[DFT-PBEsol] Bi4Cu3La3 [I-43d, cubic]: ΔEf = -0.69 eV per atom
[DFT-PBEsol] Ba2CoCuN [P4/mmm]: ΔEf = -0.30 eV per atom
[r2SCAN+SOC] As4Ca3In2 [C2/m, monoclinic] (remark: doubtful: it includes the strain energy of another functional's geometry): ΔEf = -0.93 eV per atom
[DFT-PBEsol] ScTi4Tl5 [P4/mmm, tetragonal]: ΔEf = -0.03 eV per atom
[DFT-PBEsol] Pd2SnZr2 [P4/mbm, tetragonal]: ΔEf = -0.75 eV per atom
[BLYP] TiNiAl6 [C2/m], C2/m order with 83% unlike pairs (remark: doubtful: it includes the strain energy of another functional's geometry): ΔEf = -0.26 eV per atom
[r2SCAN+SOC] ordered MoSe0.5Te0.25S1.25 [Cm, monoclinic] (remark: doubtful: it includes the strain energy of another functional's geometry): ΔEf = -0.70 eV per atom
[DFT-r2SCAN] BaCaScNbO6 [R3]: ΔEf = -3.42 eV per atom
[DFT-HSE06] BaFGaO4Sr2 [I4/mcm, tetragonal]: ΔEf = -2.89 eV per atom
[DFT-r2SCAN] FeGeMnRh [F-43m, cubic]: ΔEf = -0.23 eV per atom
[DFT-r2SCAN] Ti2PdCuGa4 [Amm2]: ΔEf = -0.42 eV per atom
[r2SCAN+SOC] Au2Ga3Zn [P42/mcm, tetragonal]: ΔEf = -0.23 eV per atom